Computed values

With LDA, we obtain for CaInAlCl2F4 (C2) a formation energy from the elements of -2.91 eV/atom.
Calculations on RhTaP (P-62m, hexagonal) with r2SCAN yield a formation energy from the elements of -0.84 eV/atom.
With SevenNet-0 (machine-learned potential), we obtain for Al₂Si₂O₇ (C2/m, monoclinic) a formation energy from the elements of -2.86 eV/atom. Experiment gives Al2Si2O7 (metakaolinite) a formation enthalpy of -3341 kJ/mol (298 K).
With HSE06, we obtain for TiAg2 (P4/nmm) a formation energy from the elements of -0.03 eV/atom.
With LDA, we obtain for Pd₂BaP₂ (P4/mmm, tetragonal) a formation energy from the elements of -0.85 eV/atom.
With PBEsol, we obtain for GaPt₂TiCa (I-4m2, tetragonal) a formation energy from the elements of -0.84 eV/atom.
With r2SCAN, we obtain for InAgNa₂Se₂ (P-6m2, hexagonal) a formation energy from the elements of -0.56 eV/atom.
Calculations on HgCd₆Te₇ (R3m, rhombohedral) with PET-OMat-S (machine-learned potential) yield a formation energy from the elements of -0.42 eV/atom.
Calculations on Ca2CuNi2 (Immm) with AM05 yield a formation energy from the elements of -0.10 eV/atom.
Calculations on Mo₂TiReTe₈ (Pmm2, orthorhombic) with r2SCAN (remark: doubtful: it includes the strain energy of another functional's geometry) yield a formation energy from the elements of -0.27 eV/atom.
Calculations on Pd₄Ca₂SiGeP₂ (Amm2, orthorhombic) with vdW-DF-cx (remark: doubtful: it includes the strain energy of another functional's geometry) yield a formation energy from the elements of -0.85 eV/atom.
With PBEsol, we obtain for BiLaO₂I₂ (P4mm, tetragonal) a formation energy from the elements of -2.03 eV/atom.
With MACE-MPA-0 (machine-learned potential), we obtain for Tl₂LaAcSe₃S (Pm, monoclinic) a formation energy from the elements of -1.47 eV/atom.
Calculations on TiNbSi (I4/mmm, tetragonal) with WC (remark: doubtful: it includes the strain energy of another functional's geometry) yield a formation energy from the elements of -0.65 eV/atom.
With rev-vdW-DF2, we obtain for Pt₃PdTe₄ (C2/m, monoclinic) (remark: doubtful: it includes the strain energy of another functional's geometry) a formation energy from the elements of -0.11 eV/atom.
Calculations on VHfSi₂C₄ (P3m1, trigonal) with MS-PBEl yield a formation energy from the elements of -0.03 eV/atom.